DFT results

Calculations on Mn incorporated on the Bi sublattice (Mn_Bi) (site 2 of 2) in Ba8Bi5Te in I-4 (1 in 10) with r²SCAN yield a substitution energy of 3.24 eV.